First-principles data

According to r2SCAN, B$_{2}$O$_{5}$Pd$_{2}$ in Pmma, no. 51 has a ρ$_{calc}$ of 3.95 g/cm^3, a signed distance to the hull of all other phases (positive above) of 218 meV/atom and a cohesive energy of 5.33 eV atom⁻¹.

According to HSE06, S$_{3}$Si$_{2}$Te in C2, no. 5 has a theoretical direct band gap of 3.05 eV and a theoretical SOC-corrected band gap of 2.87 eV.

At the r2SCAN level, a Cu$_{4}$Ge(100) slab in I4/m, no. 87 shows a workfunction of 4.30 eV.

According to r2SCAN+rVV10, Zn4Sb7AsO16 in Pm has a ρ$_{calc}$ of 5.71 g/cm^3, a signed distance to the hull of all other phases (positive above) of 0 meV/atom and a cohesive energy of 4.19 eV atom⁻¹.

According to a learned potential, harmonic, on a structure that the potential relaxed and DFT didn't, Ba$_{6}$In$_{2}$NaO$_{6}$ in I4/mmm, no. 139 has a MLIP-predicted lowest ω$_{opt}$(Γ) (< 0 if imaginary) of 29 cm^-1, an ω$_{max}$(Γ) (MLIP, no LO-TO splitting) of 394 cm^-1, a lowest phonon frequency at cell-doubling wavevectors from a machine-learning potential (negative if imaginary) of -11 cm^-1, a wavenumber of the largest imaginary mode from a machine-learned force field (written as negative, 0 if absent) of -11 cm^-1 and a phonon ω$_{max}$ (MLIP) of 398 cm^-1.

According to r2SCAN, GaMnY in Imma, no. 74 has a ρ$_{calc}$ of 6.04 g/cm^3, a signed distance to the hull of all other phases (positive above) of 65 meV/atom, a cohesive energy of 3.85 eV atom⁻¹ and a N(E$_{F}$) of 0.65 per eV per atom.

According to r2SCAN+DMFT at 600 K with no U on the anions, NiScO3 in P21/c (double counting: following, bands: r2scan, kelvin: 600, wavelength: 633) has a reflectivity at 633 nm (DMFT) of 22 %, a DMFT-calculated linear absorption coefficient for 633 nm light of 15.0 per μm, a threshold energy hν for an absorption coefficient of 5 per μm (insulator, DMFT) of 0.7 eV and an α$_{sol}$ (200 nm insulator film, DMFT) of 92 %.

At the r2SCAN+D4 level, AsBiO$_{3}$ in P2$_{1}$/m, no. 11 shows an atomic volume of 14.1 Å³ per atom.

According to perturbation theory (r2SCAN), LaNaSn$_{3}$Te$_{5}$ in R3m, no. 160 (temperature: 600, bands: hse06, carriers: electrons, doping: 19) has an electronic contribution to the dielectric constant as entered in AMSET of 15.4.

According to r2SCAN, CoGaGe in F-43m has a ρ$_{calc}$ of 7.67 g/cm^3, a signed distance to the hull of all other phases (positive above) of 77 meV/atom, a cohesive energy of 3.87 eV atom⁻¹ and a N(E$_{F}$) of 0.61 per eV per atom.

At the an optimally tuned hybrid level, chalcopyrite BeN$_{2}$Si shows a theoretical E$_{gap}$ of 5.71 eV.

According to r2SCAN, CeHf$_{7}$O$_{16}$ in P-42m, no. 111 has a rigidity modulus of 41 GPa and an elastic modulus of 115 GPa.

According to r2SCAN, Be$_{3}$O$_{13}$Si$_{3}$Zn$_{4}$ in P-43n, no. 218 has an enthalpy of formation of -2.53 eV atom⁻¹.

According to r2SCAN, at 0 K, by one route, Bi12WMo3Te2O36 in P1 has a P$_{s}$ of 55.8 μC/cm².

According to r2SCAN+rVV10, a S$_{5}$SeTi$_{3}$(010) slab in Pmn2$_{1}$, no. 31 has an E$_{vac}$ − E$_{VBM}$ of 6.08 eV.

At the r2SCAN level, O$_{2}$S$_{2}$SnY$_{2}$ in R-3m, no. 166 shows an enthalpy of formation of -2.58 eV atom⁻¹.

According to r2SCAN, Ca2Mg(CO3)3 in Cc has a high-frequency dielectric constant ε$_{∞}$ (r2SCAN) of 2.61.

According to r2SCAN+rVV10, AlNi$_{3}$Te$_{2}$ in P6$_{3}$/mmc, no. 194 has a rigidity modulus of 31 GPa and an elastic modulus of 78 GPa.

At the r2SCAN level, Li4CuZnSi2 in P-4m2 shows an enthalpy of formation of -0.30 eV atom⁻¹.

According to r2SCAN, Au$_{3}$HP$_{4}$Si$_{4}$ in R3m, no. 160 has an atomic volume of 20.3 Å³ per atom.

At the r2SCAN level, CaCo$_{2}$MnO$_{6}$ in Cm, no. 8 shows a K$_{0}$ of 126 GPa.

At the PBEsol level, antifluorite Ir$_{2}$P shows a ρ$_{calc}$ of 16.29 g/cm^3, a signed distance to the hull of all other phases (positive above) of -38 meV/atom and a N(E$_{F}$) of 0.28 per eV per atom. Measurements on it find a density of 16.163 g/cm³ (x-ray).

At the r2SCAN level, K$_{3}$RbSi$_{8}$ in P6/mmm, no. 191 shows a net spin moment of 0.00 μ_B/atom.

According to PBEsol, the (111) surface of BaCu4Te2 in Cmmm has an E$_{surf}$ of 0.49 J/m^2.

According to r2SCANh, BaAu2SiTe4 in I222 has a net spin moment of 0.00 μ_B/atom.

At the G0W0@r2SCAN level, Cl$_{2}$F$_{24}$GeIn$_{4}$P$_{4}$ in C2, no. 5 (gap: G0W0) shows a theoretical minimum direct G0W0 band gap without excitonic effects of 7.45 eV.

According to r2SCAN, Mg$_{2}$NiZn in Fm-3m, no. 225 has an enthalpy of formation of -0.09 eV atom⁻¹.

At the r2SCAN level, MnNi7 in Fm-3m shows a net spin moment of 1.07 μ_B/atom.

At the Boltzmann equation in r2SCAN level, Mg$_{2}$O$_{3}$Ti in P6$_{3}$/mmc, no. 194 (temperature: 300) shows a r²SCAN-calculated mean κ$_{ph}$ at 300 K of 39.9 W m-1 K-1, a lattice thermal conductivity along the least conductive direction at 300 K (BTE, r2SCAN) of 25.90 W m-1 K-1, a ratio of maximum to minimum directional lattice thermal conductivity at 300 K from the Boltzmann transport equation with the r2SCAN functional of 1.81, a r2SCAN Boltzmann-equation mean phonon linewidth relative to frequency at 300 K of 0.38 % and an off-diagonal share of the lattice thermal conductivity at 300 K from r2SCAN Boltzmann transport of 0.87 %.

According to HSE06+D3, perovskite H$_{3}$MgNa has a theoretical E$_{gap}$ of 5.19 eV.

At the r2SCAN+rVV10 level, F$_{6}$O$_{2}$Sb in C2/m, no. 12 (remark: the magnetic order is undecided) shows a largest site-resolved magnetic moment of 0.29 μB, a spontaneous magnetization of 0.09 T and a FM stabilisation energy against the most favourable competing order of 0.0 meV per magnetic atom.

At the r2SCAN+rVV10 with the gap of HSE06, with independent particles level, B$_{6}$LiSi in Cmce, no. 64 shows an imaginary refractive index k of the film at 633 nm of 0.00 and an index of refraction of the film at 633 nm of 2.93.